Calculated properties

crystal & space group & system & theory & remark & result \\
\hline
Sc9ZrAl2 & P4/mmm & neutral Al-on-Sc antisite (site 3 of 4), 24-atom cell, from the pure elements & DFT-LDA & doubtful: it includes the strain energy of another functional's geometry & defect formation enthalpy ΔHf -0.29 eV \\
ScCuIn & P6_3/mmc & - & DFT-LDA & doubtful: it includes the strain energy of another functional's geometry & formation enthalpy -0.39 eV atom⁻¹ \\
Y3PtGa3Sn2(10-10) surface & P-62m & slab thickness = 12.5 Å & DFT (PBEsol) & - & work function 3.46 eV \\
HfZr3NbN5 & R3m & - & DFT (PBEsol) & - & density of states N(E) averaged over approximately EF ± 0.4 eV 0.330 states/eV per atom \\
Sc3AsTe3 & P21/m & (010) surface, 7.9 Å film & HSE06 hybrid DFT & doubtful: this k-mesh is coarse for a metal & ionisation energy 5.31 eV \\
Au3Sn2Sb2 & P-1 & - & r2SCAN meta-GGA & - & density of states N(E) averaged over approximately EF ± 0.4 eV 0.397 states/eV per atom \\
Ta5Co(1 0 0) surface & C2/m & slab thickness = 19.2 Å & MACE-MPA-0 (machine-learned potential) & - & surface energy per unit area 2.65 J/m^2 \\
K2GeF6(1 1 1) surface & Fm-3m & slab thickness = 14.2 Å & HSE06 hybrid DFT & - & ionisation energy 9.80 eV \\
Li3BrI2 & Imm2 & - & HSE06 hybrid DFT & - & cell volume per atom 30.1 Å^3/atom \\
K2IrF6 & P-3m1 & neutral He at an interstitial site (He_i), 27-atom supercell & HSE06 hybrid DFT & - & theoretical widest DOS gap near the Fermi level EF 2.481 eV; theoretical gap between the highest occupied and lowest unoccupied levels 1.964 eV; net μ_spin per cell 3 μ_B; maximum local spin moment 0.797 μ_B \\
La3LuO6 & Pm & - & DFT (PBEsol) & doubtful: it relaxed to a cell whose proportions differ from the given one's by over 8% & theoretical widest DOS gap near the Fermi level EF 3.718 eV; theoretical gap between the highest occupied and lowest unoccupied levels 3.718 eV \\
Nb2WMo2S10 & Cm & two-dimensional crystal, number of layers: 2 & r2SCAN+D3(BJ) & - & cleaving energy 0.51 J/m^2 \\